We ran PBEsol on TiZrSb in I4mm and found that its compression modulus is 120 GPa.

We ran MACE-MPA-0 (machine-learned potential) on Cd1 Mg5 S2 Se4 in P1, no. 1 and found that its compression modulus is 49 GPa.

When Mg3Hf5ZrIn3 in P-1 is calculated with PET-OMAD-S (machine-learned potential), the compression modulus is 82 GPa.

We ran PBEsol on Au1 Rh1 S2 in R-3m, no. 166 and found that its compression modulus is 122 GPa.